{"compound": "cubic diamond (carbon)", "system": "substitutional rhenium, defect charge +1, spin moment 2 μB, phonon-electron scattering not included", "method": "r²SCAN + T-matrix and Boltzmann transport", "remark": "this method missed its lab check on dopants that give free carriers; leaves out scattering by the defect's spin or reorientation", "kL (300 K, defect conc. 1e17 cm⁻³) [W m⁻¹ K⁻¹]": 2310, "lattice thermal conductivity κL (300 K, 1e18 defects/cm³) [W m⁻¹ K⁻¹]": 2140, "lattice thermal conductivity (LTC) with 1 × 10^19 defects/cm^3 at room temperature [W m⁻¹ K⁻¹]": 1370, "κL at room temperature with 1 × 10²⁰ defects/cm³ [W m⁻¹ K⁻¹]": 399}
{"compound": "gaseous CoF(NH2)", "system": "name: amidofluorocobalt", "method": "binary-encounter-Bethe (BEB) theory on G0W0 levels//ωB97X-D3(BJ)", "remark": "not checked against measurements", "Maxwellian electron-impact ionization rate coefficient at Te = 2 eV [m³/s]": 1.5e-16, "Maxwellian electron-impact ionization rate coefficient at Te = 3 eV [m³/s]": 1.2e-15, "Maxwellian electron-impact ionization rate coefficient at Te = 5 eV [m³/s]": 8.4e-15, "Maxwellian electron-impact ionization rate coefficient at Te = 10 eV [m³/s]": 4.6e-14}
{"compound": "silicon (Si)", "space_group": "Fd3̄m", "system": "Ru_i at the undissociated 60° dislocation core, Burgers vector 1/2⟨110⟩, line along ⟨110⟩, glide plane (111), core structure: glide set, with a 5/7 ring and its core atoms paired along the line, one defect per 15.4 Å of line", "method": "HSE06 on r²SCAN geometries", "remark": "the same calculation in r2SCAN missed its lab check", "dislocation binding energy for a Fermi level 0.23 eV above the valence band maximum, positive if attractive [eV]": 0.98, "dislocation binding energy for a Fermi level 0.73 eV above the valence band maximum, positive if attractive [eV]": 0.98}
{"compound": "zircon-type hafnium silicate", "system": "substitutional antimony on the hafnium site, spin state with total moment 1 μB for defect charge 0 and 0 μB for defect charge -1", "method": "DFT-r2SCAN", "remark": "one charge is never the lowest (negative U)", "mass-weighted atomic displacement between the relaxed 0 and -1 charge states [amu^½ Å]": 1.67, "maximum displacement of any atom between the q = 0 and q = -1 geometries [Å]": 0.10}
{"compound": "SiH₄ adsorbed on Si-terminated tetragonal MoSi₂(112) precovered with 9.7 CO per nm²", "system": "cell cross-section 1.24 nm^2", "method": "rev-vdW-DF2", "remark": "the surface itself rearranges; an adsorbed state may be short-lived; the layer has a lower arrangement that the search missed; may include a further rebuilding of the surface", "maximum Si-H bond length within the adsorbate [Å]": 1.51}
{"compound": "amorphous Ga-Zn-O with Ga:Zn = 5:1", "system": "Ga atom (bonded to 5 O; 2.57 Å from the defect) at interstitial H (charge +1; as a hydroxyl; nearest metals Ga at 2.4 Å, Ga at 2.4 Å, Ga at 2.6 Å, Zn at 2.7 Å and Zn at 3.1 Å)", "method": "HSE06 on r²SCAN geometries", "remark": "such values missed their lab check; a learned potential made the glass", "⁷¹Ga quadrupolar coupling constant C_Q [MHz]": 25.2}
{"compound": "single O vacancy near where noncrystalline Al₂O₃ meets the (112̄0) face of ZnO", "system": "1.7 Å into the amorphous Al2O3 from interface 1, total charge 0, reaction: the O vacancy + H2 → 2 H on its cations", "method": "DFT-HSE06", "remark": "one path at one site in one model; the products have a lower arrangement; not checked against measurements", "energy change from the isolated neutral site and gaseous H₂ to the final state [eV]": -0.04}
{"compound": "hexagonal lanthanum oxide", "system": "substitutional cobalt on the lanthanum site, charge 0, spin 2, about Cs symmetry, nucleus: Co with 4 O at 1.83 to 1.95 Å, part of the defect and with the most spin", "method": "DFT-HSE06", "integrated spin magnetization in the atom's Voronoi volume [electrons]": 3.113, "PAW-sphere s spin population of the atom [electrons]": 0.009, "Np↑ − Np↓ in the atom's PAW sphere [electrons]": 0.056, "d-orbital spin population in the atom's PAW sphere [electrons]": 2.995}
{"compound": "Ni2Si", "space_group": "Pnma", "system": "interstitial O next to a vacancy of Ni, vacancy on the 4c Ni site whose nearest neighbor is Si at 2.32 Å", "method": "LAK + defect scattering theory", "remark": "not checked against measurements", "direction-averaged residual resistivity per atomic percent in the dilute limit [μΩ cm per at.%]": 27.9}
{"compound": "reaction Co(tmeda)Cl2* → CoCl2* + tmeda* on Co/Si-terminated CoSi(100) precovered with 20.5 Co per nm²", "system": "1.56 nm² cell, tmeda: tetramethylethylenediamine", "method": "harmonic transition-state theory on optB88-vdW//rev-vdW-DF2", "remark": "the same calculation in rev-vdW-DF2 missed its lab check on clean surfaces' barriers; only an estimate, as no saddle converged; may be too fast, as any rise to the separated fragments isn't counted", "log10 of the reactive sticking probability at 300 °C": 0.0}
{"compound": "amorphous Ga-Zn-O with Ga:Zn = 2:1", "system": "Zn atom (bonded to 4 O; 2.47 Å from the defect) at an O vacancy holding one H (charge -1; as H on metal; the missing O was bonded to 3 Ga; nearest metals Ga at 1.7 Å, Ga at 1.8 Å, Ga at 2.2 Å, Zn at 2.9 Å and Ga at 3.1 Å)", "method": "HSE06 on r²SCAN geometries", "remark": "such values missed their lab check; a learned potential made the glass; metals trap two of the electrons", "nuclear quadrupole coupling constant C_Q of ⁶⁷Zn [MHz]": 28.6}
{"compound": "cubic yttrium oxide", "system": "substitutional cobalt on the yttrium site, charge +2, spin 3, on the Y site with 6 O at a mean 2.28 Å, about C1 symmetry, nucleus: O with 4 Y at 2.20 to 2.37 Å, 5.39 Å from the atom with the most spin", "method": "DFT-HSE06", "remark": "a lower, rearranged state exists", "¹⁷O isotropic hyperfine coupling constant [MHz]": -1.98, "electron–nuclear dipolar coupling constant T for ¹⁷O (A∥ = A_iso + 2T) [MHz]": -1.73, "electric quadrupole interaction constant eQV_zz/h of O-17 [MHz]": 0.94, "asymmetry parameter η": 0.69, "integrated spin magnetization in the atom's Voronoi volume [electrons]": 0.059, "PAW-sphere s spin population of the atom [electrons]": 0.002}
{"compound": "α-arsenic triselenide", "system": "substitutional nickel on the arsenic site, occupying 4e with 3 Se neighbours at an average 2.42 Å", "method": "r²SCAN+rVV10", "number of unpaired electrons (q = 0)": 1, "number of unpaired electrons (q = -1)": 2, "number of unpaired electrons (q = -3)": 0.0, "local magnetic moment on the Ni atom in charge state 0, within its PAW sphere [Bohr magnetons]": 0.79, "local magnetic moment on the Ni atom in charge state -1, within its PAW sphere [Bohr magnetons]": 1.27}
{"compound": "4H-silicon carbide", "system": "complex of substitutional beryllium on the silicon site and substitutional magnesium on the silicon site, Si(h)–Si(h) pair, M = 1 μB (q = -1), M = 0 μB (q = -2), metastable at q = -2", "method": "DD-r²SCAN", "remark": "the spin is unsure; such values missed their lab check", "vertical emission energy for recombination of a conduction band electron with the defect in charge state -1 [eV]": 1.79, "E_abs for electron photoemission to the conduction band from q = -2 (vertical) [eV]": 2.57, "classical (Franck-Condon) emission energy for radiative hole capture at charge -2 [eV]": 0.93, "vertical photoionisation energy for hole release from charge state -1 [eV]": 1.71}
{"compound": "TiSi2", "space_group": "Fddd", "system": "interstitial P, another low site, P takes a site of Si and pushes that atom out, P next to 5 Ti and 6 Si, host Si displaced off the lattice sites, 0.00 Å from the nearest ideal Si site", "method": "DFT-r2SCAN", "smallest ħω of the three localized P modes in a rigid host lattice [meV]": 29, "intermediate ħω of the three localized P modes in a rigid host lattice [meV]": 30, "highest of the three localised-mode energies of phosphorus (frozen host) [meV]": 38}
{"compound": "tungsten (W)", "space_group": "Pm3̄n", "system": "A15 structure, uniaxial tension along [110], all other stress components relaxed", "method": "DFT-PBEsol", "true stress at 1% elongation [GPa]": 3.13, "true stress at 2.5% elongation [GPa]": 7.60, "true stress at 5% elongation [GPa]": 14.4, "true stress at 7.5% elongation [GPa]": 20.4, "true stress at 10% elongation [GPa]": 25.5, "true stress at 12.5% elongation [GPa]": 29.6}
{"compound": "bare InP(110)", "system": "reaction Ti(NMe2)4 → Ti(NMe2)3* + NMe2* (dissociative adsorption), 1.47 nm² cell", "method": "r²SCAN+rVV10", "remark": "this method missed its lab check on barriers; a higher saddle may lie on the way; the saddle covers only a later part of the step; the saddle covers only part of the step; the saddle may be that of another motion", "reverse activation energy [eV]": 0.06}
{"compound": "reactant complex (RC) for AlH(CH₃)₂ + (CH₃)₂NNH₂ → Al(CH₃N(CH₃)NH)(CH₃)₂ + H₂ (protolysis, gas phase)", "system": "S = 0", "method": "PW6B95-D3(BJ)//ωB97X-D3(BJ)", "remark": "not checked against measurements", "298 K enthalpy referenced to the isolated reactants [kJ/mol]": -115.1}
{"compound": "clean (110) face of TiO₂ in the rutile structure", "system": "surface Ti atom (bonded to 5 O, and to F of the adsorbate; 1.2 Å below the adsorbate-free surface's top heavy atom; one of 2 alike) beside reacted MoF6 (split into F4MoO (with O from the slab, on O and Ti) and 2 × F (on Ti)), adsorption density 0.87 nm⁻²", "method": "PBEsol ΔSCF on r²SCAN+rVV10 geometries", "remark": "its lab check passed, but had no case like this; its calibration, in a metal, may not carry over; other products may be lower; less sure for a transition metal in a compound", "Ti 2p3/2 core-level binding energy (CLBE, from the surface's pre-adsorption vacuum level, aligned to one measured peak) [eV]": 463.24}
{"compound": "Ta₂O₅ (amorphous, 4.7 surface OH per nm²)", "system": "O atom (in C6H15O3Ti; bonded to H and Ti; accepting an H bond from O, donating an H bond to O) of the adsorbed product of the step O-Ti(OiPr)3* + H2O → O-Ti(OH)(OiPr)2* + iPrOH (earlier: Ti(OiPr)4 binds at O-H and loses OiPr as iPrOH), adsorption density 0.79 nm⁻²", "method": "HSE06 ΔSCF on r²SCAN+rVV10 geometries", "remark": "its lab check passed, but had no case like this; one small patch, and a learned potential made the glass; the surface is metastable, as it has a lower form; the product may have lower forms", "O 1s core-level binding energy (CLBE, from the surface's pre-adsorption vacuum level, aligned to one measured peak) [eV]": 535.39, "O 1s binding energy shift relative to the substrate peak [eV]": 0.08}
{"compound": "p(2×2)-O on Ru(0001) at a quarter monolayer in hcp hollows", "system": "band of the Hf-N stretch of N bonded to two C and Hf (mixed with the torsion of CH3 bonded to N; the lower in wavenumber of 2 such; one mode per cell) at the reacting site after the step Hf(NMe2)4 → Hf(NMe2)3* + NMe2*, supercell cross-section 1.0 nm²", "method": "DFT-PBEsol", "remark": "not checked against measurements; the product may have lower forms", "IIR per cell (E ⊥ surface) [km/mol]": 0.1}
{"compound": "Ti₂AlN", "space_group": "P6₃/mmc", "system": "osmium interstitial", "method": "RPBE on r²SCAN geometries", "remark": "not checked against measurements", "solution energy of Os relative to bulk Os [eV]": 1.89}
{"compound": "amorphous In-Zn-O with In:Zn = 1:5", "system": "O atom (neighbours Zn at 1.98 Å (which has 4 O), Zn at 2.02 Å (4 O), In at 2.18 Å (5 O), In at 2.34 Å (5 O); 2.62 Å from the defect) at an O vacancy holding one H (charge +1; as H on metal; the missing O was bonded to 2 In and 1 Zn; nearest metals Zn at 2.0 Å, In at 2.1 Å, In at 2.5 Å, Zn at 2.8 Å and Zn at 3.2 Å)", "method": "LAK ΔSCF on r²SCAN geometries", "remark": "not checked against measurements; a learned potential made the glass; without the cell's charged background, about 0.2 eV higher per unit of positive charge", "O 1s chemical shift in binding energy, referenced to the average of all O sites in the defect-free film [eV]": -0.14}
{"compound": "molybdenum phosphide (MoP)", "space_group": "P6̄m2", "system": "Ti impurity, element-rich limits at μi = μi(pure element) or where a vacancy formation energy reaches zero, other compounds neglected", "method": "optB86b-vdW on r²SCAN geometries", "remark": "the same calculation in r2SCAN missed its lab check; this route is in doubt", "equilibrium activation energy for diffusion by the Mo vacancy mechanism, relative to its most stable site (Mo-rich limit) [eV]": 6.20, "Q (V_Mo mechanism, equilibrium, P-rich, from the most stable site) [eV]": 4.83}